DFT results

At the ωB97M-V//ωB97X-D3(BJ) level, the H⁻ + TaH⁺ ion-pair channel of gas-phase TaH2 under electron impact (remark: not checked against measurements; a ground state's spin is unsure) shows a thermochemical threshold energy at 0 K of 9.29 eV.
According to DD-PBE0 on HSE06 geometries, Si on Ga's site next to interstitial O in InGaZnO4 (P2/m) (Ga and Zn ordered in rows, charge 0, spin 1/2, about C1 symmetry) (remark: this charge is never the stable one) has a net spin on all the Ga atoms of 0.00 electrons, a net spin on all the In atoms of 0.00 electrons, a net spin on all the O atoms of 1.01 electrons, a net spin on all the Si atoms of -0.01 electrons and a net spin on all the Zn atoms of 0.01 electrons.
At the RPBE//rev-vdW-DF2 level, atomic Ru adsorbed on Ru(10-11) (remark: the same calculation in rev-vdW-DF2 missed its lab check) shows a formation energy (against Ru(s)) of 0.70 eV.
According to r²SCAN+rVV10, defective rutile TiO2 with 2 O substituted by N and 1 additional O atom removed in a cell of 16 formula units (lowest-energy arrangement identified, zero stress, space group Cm (No. 8), axes of the ideal rutile cell with a ≤ b) (remark: not checked against measurements; undoped rutile TiO2 comes out much too soft; includes local shifts around the defects) has a mean polar displacement of Ti along a of 0.029 Å, a mean polar displacement of Ti along b of 0.029 Å and a mean polar displacement of Ti along c of 0.022 Å.